Simulation summary

Q: What does PBEsol + Landauer transport give for Si substituting for Co at the asymmetric 61.9° grain boundary (1 -5 5)/(-7 -1 1) (Σ17) in fluorite CoSi2 (lowest arrangement found, 3.96 antisite atoms per nm²) (remark: the same calculation in r2SCAN missed its lab check on pure metals' clean boundaries; may not be converged)?
A: The specific resistance is 2.14 fΩ m², the R̄ (incident from (1 -5 5) grain) is 63.4 %, the R̄ (incident from (-7 -1 1) grain) is 63.1 % and the area-normalized Landauer conductance is 0.2955 ×10¹⁵ S/m².

Q: What does PBE0-D3(BJ) on r2SCAN+rVV10 geometries give for one N2 molecule in amorphous fluorinated silicon oxide (SiOF) with 7 at.% fluorine (simulation cell Si₃₆F₈O₆₈) (at one cell's bottleneck, in a ring of 8 Si and 8 O atoms, centred 2.42 Å from the nearest atom of the undisturbed glass, closest contact N to O 2.73 Å) (remark: not checked against measurements; the glass is a bond-switching model)?
A: The permeation activation energy E_P (maximum along the most favorable pathway through the glass, measured from the free gas) is 0.36 eV and the energy barrier for diffusion along the easiest path through the glass (highest point minus lowest-energy site) is 0.62 eV.

Task: estimate the HSE06//r2SCAN+rVV10 result for the removal of one surface atom as GeH2Br(g) on HBr/Ge(100) at a coverage of 6.3 HBr per nm², starting from the clean p(2×2) buckled-dimer surface (1.28 nm² cell) (remark: not checked against measurements; a rebuilt layer, which a real surface needn't reach; an upper bound).
Answer: minimum removal energy over the sites sampled, any ligands coming from the surface 2.41 eV

Q: What does r2SCAN give for an O atom (of a hydroxyl; neighbours Ga at 2.08 Å (which has 5 O), Ga at 2.10 Å (5 O), Ga at 2.14 Å (5 O); H at 0.970 Å; 0.97 Å from the defect) at interstitial H (charge +1; as a hydroxyl; nearest metals Ga at 2.5 Å, Ga at 2.5 Å, Zn at 2.5 Å, Zn at 2.5 Å and Ga at 2.6 Å) in a-GaZnO (Ga:Zn = 5:1) (remark: such values missed their lab check; a learned potential made the glass; includes a lasting rearrangement of the glass)?
A: The NQCC C_Q for ¹⁷O is -5.59 MHz and the quadrupolar asymmetry is 0.08.

Task: estimate the PBE0-D3(BJ)//ωB97X-D3(BJ) result for the gas-phase ion-pair formation e⁻ + CF3COMe → CF3CO⁻ + CH3⁺ + e⁻ (parent molecule: 1,1,1-trifluoroacetone) (remark: not checked against measurements).
Answer: 0 K thermochemical threshold energy 12.37 eV

Q: What does LDA give for AlN with 16.7% cation-site In doping in the layered-hexagonal (h-BN-type) phase, layers held planar (clamped to the wurtzite phase's (0001) plane at +1% biaxial strain, one quasi-random Al40In8N48 cell) (remark: not checked against measurements)?
A: The relative energy (wurtzite film = 0) is 414.7 meV per formula unit.

Q: What does PBEsol give for Ar replacing Ru at the 1/3⟨11-20⟩(0001) edge dislocation in Ru (P6₃/mmc, #194) (Burgers vector 1/3⟨11-20⟩, line along ⟨1-100⟩, glide plane (0001), one defect per 9.3 Å of line)?
A: The shortest interatomic distance to Ar in the bulk crystal is 2.69 Å and the Löwdin atomic charge on Ar (bulk) is 0.38 e.

Task: estimate the rev-vdW-DF2 result for AlHCl* → AlCl* + H* on Cu(111).
Answer: d_TS(Al-H), breaking bond 1.93 Å, modulus of the imaginary harmonic frequency of the transition structure on a rigid slab 223 cm⁻¹, q_ads(TS), net Bader charge 0.55 e and ZPE difference between transition state and initial state -0.04 eV

Task: estimate the r2SCAN+rVV10 result for a C atom (in a molecule with no bond to the surface; bonded to 2 H and 2 C; C-C 1.52 to 1.53 Å) of intact adsorbed BuPO3H2 on α-cristobalite SiO₂(101) surface with 4.9 single silanol groups per nm² (coverage 0.61 per nm²).
Answer: shortest C–H bond length 1.09 Å, maximum C–H bond length 1.10 Å and height h above the top non-H atom of the adsorbate-free slab 3.3 Å

Task: estimate the HISS result for K on Ga's site in wurtzite GaN (P63mc) (net spin 0 μB at charge +2 and 1 μB at charge +1) (remark: the spin is unsure; may be a broken-symmetry spin state; such barriers missed their lab check, and real ones can be far lower).
Answer: classical barrier for hole capture at charge state +1 (configuration-coordinate diagram) 0.00 eV and nonradiative hole capture barrier in the Marcus approximation, charge state +1 before capture 0.00 eV

Q: What does HSE06 (relaxed in HSE06) give for N_O in amorphous In-Ga-Zn-O (In:Ga:Zn = 3:2:1) (remark: a learned potential made the glass; not checked against measurements, and a related check on crystals missed)?
A: The width (standard deviation) of the distribution over sites of V_O filling energies (from half a molecule of N₂, charge going from 0 to -1, E_F = E_CBM) is 0.49 eV and the width (standard deviation) of the distribution over sites of V_O filling energies (from half a molecule of N₂, charge going from +2 to -1, E_F = E_CBM) is 0.66 eV.

Q: What does HSE06 give for GaN (wurtzite), B content 16.7% of cation sites (stress-free, one quasi-random Ga40B8N48 cell, single domain) (remark: not checked against measurements)?
A: The C11 is 410 GPa, the C12 is 142 GPa, the C13 is 102 GPa, the C33 is 408 GPa and the C44 is 112 GPa.

Q: What does PBEsol (partly with r2SCAN force constants) + T-matrix and Boltzmann transport give for Na on Zn's site in ZnInGaO4 (R3m) (ordered model, charge -1, no free-carrier scattering, 1e20 defects/cm³, averaged over directions) (remark: the same calculation in r2SCAN missed its lab check on dopants that give free carriers; the defect's scattering is probably a little low; the change in the bonds probably reaches beyond the atoms calculated; the real, disordered material conducts heat much less well)?
A: The κ_L (300 K, boundary MFP 20 nm) is 5.13 W/mK, the κ_L (300 K, boundary MFP 100 nm) is 8.99 W/mK and the κ_L (300 K, boundary MFP 1000 nm) is 15.2 W/mK.

Task: estimate the r2SCAN+rVV10 result for a w-GaN(0001) capacitor (Ir(111) electrodes, shorted, V = 0) (8 cation planes thick, fcc Ir strained to fit the film, abrupt single-domain model, planes counted from the interface that the polarization points away from) (remark: not checked against measurements).
Answer: cation ⟨q_Bader⟩ in cation layer 7 1.61 e and cation ⟨q_Bader⟩ in cation layer 8 1.40 e

Q: What does r2SCAN+rVV10 + transition-state theory with a kT/h prefactor give for a near-interface N dangling bond back-bonded to two Ga and one Al for Si₃N₄ on polar Al₀.₂₅Ga₀.₇₅N faces (0.8 Å into the Al0.25Ga0.75N from interface 2, the N face, (000-1), of Al0.25Ga0.75N against Si3N4, total charge 0, reaction: N• + H2 → N-H + H) (remark: one path at one site in one model; the released atom ends up bonded, not free; more than one step, with one saddle converged; not checked against measurements)?
A: The log10 of the zero-point-energy-corrected forward reaction frequency in Hz (s⁻¹) at 125 °C is 9.2, the log10 of the zero-point-energy-corrected forward reaction frequency in Hz (s⁻¹) at 400 °C is 10.9, the log10 of the ZPE-corrected reverse rate constant in s⁻¹ at 125 °C is 4.5 and the log10 of the ZPE-corrected reverse rate constant in s⁻¹ at 400 °C is 8.2.

Q: What does rev-vdW-DF2 give for the reaction Al(N(CH3)2)(CH3)2* → Al(N(CH3)2)(CH3)* + CH3* on Al-terminated Al3Ta(110) (remark: this method puts whole depositions too far uphill)?
A: The ΔE_rxn (species adsorbed separately) is 0.17 eV.

Q: What does ωB97M-V/C-PCM//B3LYP-D4 with no outer waters and a literature proton hydration energy give for the aqueous equilibrium [Ce(NH3)(H2O)8]⁴⁺ ⇌ [Ce(NH3)(OH)(H2O)7]³⁺ + H⁺ (remark: the same calculation in ωB97M-V/SMD missed its lab check)?
A: The acid dissociation constant (pKa) at 25 °C is -18.5.

Q: What does HSE06 (partly with r2SCAN force constants) + T-matrix and Boltzmann transport give for As on B's site in zinc-blende BP (F-43m) (neutral, 1e20 defects/cm³, 300 K, relaxation-time approximation) (remark: the same calculation in r2SCAN missed its lab check; rough, as its electronic state depends on the k-points; the force constants are rough)?
A: The phonon frequency at 50% cumulative lattice thermal conductivity is 4.8 THz and the phonon mean free path at 50% cumulative thermal conductivity is 140 nm.

Task: estimate the r2SCAN+rVV10 result for a free-standing (-101) film of 8 cation layers cut from monoclinic (P21/c) HfO2 (with 1 HF taken up on each face per 35 Å² cell) (remark: not checked against measurements).
Answer: layer-averaged bond length for cation layer 1 (layer 1 outermost, both faces averaged) 2.075 Å, layer-averaged bond length for cation layer 2 (layer 1 outermost, both faces averaged) 2.125 Å, layer-averaged bond length for cation layer 3 (layer 1 outermost, both faces averaged) 2.126 Å and layer-averaged bond length for cation layer 4 (layer 1 outermost, both faces averaged) 2.125 Å

Task: estimate the ωB97M-V//ωB97X-D3(BJ) result for gaseous GeMe(OMe) (name: methoxo(methyl)germanium).
Answer: proportion of Ge 4p character in the extra electron's orbital in the optimised anion structure 88 %, proportion of O 2p character in the extra electron's orbital in the optimised anion structure 6 % and √⟨r²⟩ of the excess-electron orbital at the anion's equilibrium structure 2.2 Å

Q: What does transition-state theory on rev-vdW-DF2//r2SCAN+rVV10 give for Mo(CO)6 adsorbed on a full inhibitor layer of trimethoxy(phenyl)silane (bound by SiPh(OMe)3 → SiC9H13O3* + ½ H2; 1.3 per nm²), less one molecule per cell, on bare Mo(110) surface (1.54 nm² cell, gas at 10 Pa) (remark: not checked against measurements; the adsorbed molecule has taken so much charge that it has all but reacted; with estimated vibrations)?
A: The lg θ_eq for molecular adsorption at 250 °C, with no reactions considered is 0.0.

Q: What does B2GP-PLYP-D3(BJ)//ωB97X-D3(BJ) give for the gas-phase dissociative electron attachment e⁻ + AsH2(OEt) → AsH2 + OEt⁻ (remark: not checked against measurements)?
A: The 0 K thermochemical threshold energy is 1.24 eV.

Task: estimate the rev-vdW-DF2 with spin-orbit coupling result for a 5-layer stack of MoS2 in AbA CaC BcB CaC AbA stacking (sites lettered from the bottom, anions in capitals) (remark: not checked against measurements).
Answer: atom-averaged electrostatic potential of layer 2 minus that of layer 1 (counting from the bottom) 71.2 mV, atom-averaged electrostatic potential of layer 3 minus that of layer 2 (counting from the bottom) 61.9 mV, atom-averaged electrostatic potential of layer 4 minus that of layer 3 (counting from the bottom) -61.9 mV and atom-averaged electrostatic potential of layer 5 minus that of layer 4 (counting from the bottom) -71.2 mV

Q: What does RPBE//r2SCAN+rVV10 give for the reaction Br* + H* → HBr(g) (recombinative desorption) at two neighbouring rebonded atoms at a step's foot (Si-Br and Ge-H) on stepped Si(001)-(2×1) (rebonded SB steps, otherwise clean) (4.73 nm² cell) (remark: r2SCAN+rVV10 missed its lab check on barriers; a structure isn't fully relaxed; no saddle was found; the steps were kept buckled, though a level form with spins is lower in some methods)?
A: The activation energy is 1.98 eV.

Q: What does r2SCAN on r2SCAN+rVV10 geometries give for a surface O atom (bonded to Ir, and to C of the adsorbate; 0.8 Å above the adsorbate-free surface's top heavy atom) beside intact adsorbed aniline on 0.25 ML O(fcc)/Ir(111)-(2×2) (coverage 0.98 per nm²) (remark: a bond of the surface opens)?
A: The ground-state Bader charge of O is -1.01 e and the final-state Bader charge of O, including the core-hole charge is -0.68 e.

Q: What does r2SCAN-D4//ωB97X-D3(BJ) give for the reaction SiCl₃(OSiH₃)(g) + e⁻ → SiCl₃(g) + SiH₃O⁻(g) (remark: not checked against measurements)?
A: The 0 K thermochemical threshold energy is 2.35 eV.

Task: estimate the CCSD(T) with measured sublimation enthalpies result for the reaction Rh(acac)(CO)2(g) + 1/2 H2(g) → Rh(s) + CH3CCH(g) + CH2CO(g) + 2 CO(g) + H2O(g) (acac: acetylacetonate).
Answer: enthalpy change of the reaction at 298 K 3.28 eV

Q: What does r2SCAN on HSE06 geometries give for the Vac(N)–Si(N) complex in β-Si₃N₄ (charge -3, spin 1/2, on the N site with 3 Si at a mean 1.74 Å and the N site with 3 Si at a mean 1.74 Å, about C1 symmetry, nucleus: Si with 3 N at 1.74 to 1.79 Å and 1 Si at 2.20 Å, 4.74 Å from the atom with the most spin)?
A: The site spin magnetisation (Voronoi-cell integration) is 0.049 electrons.

Task: estimate the scalar-relativistic Hartree-Fock result for a free pair of neutral beryllium and nitrogen atoms (lowest electronic state found, head-on collision, by centre-of-mass energy) (remark: not checked against measurements).
Answer: distance of closest approach at 1000 eV 0.1705 Å and distance of closest approach at 3000 eV 0.0837 Å

Q: What does ωB97M-V//PBE0-D3(BJ) give for gaseous Sn(iPrCp)2?
A: The ground-state spin multiplicity, M = 2S + 1 is 1.

Q: What does LAK on r2SCAN geometries give for a Zn atom (bonded to 5 O; 3.81 Å from the defect) at an O vacancy holding one H (charge -1; as H on metal; the missing O was bonded to 2 Ga and 1 Zn; nearest metals Ga at 1.8 Å, Zn at 2.0 Å, Ga at 2.4 Å, Zn at 2.5 Å and Zn at 3.1 Å) in amorphous In-Ga-Zn oxide (In:Ga:Zn = 1:3:6) (remark: such values missed their lab check; a learned potential made the glass; it may ionize in a larger cell; metals trap two of the electrons, and in HSE06 such forms are almost never as stable as charge +1)?
A: The ⁶⁷Zn quadrupolar coupling constant C_Q is 20.6 MHz.

Task: estimate the r2SCAN+rVV10 result for an unsupported 8-cation-layer slab model of the (110) surface of cubic fluorite CeO₂ (Fm-3m) (with 6 H2O taken up on each face per 42 Å² cell) (remark: the same calculation in HSE06 missed its lab check; some molecules are loosely bound and turn easily; sensitive to the arrangement of H; the k-mesh can miss a band edge).
Answer: average bulk-referenced IP of the two surfaces 7.04 eV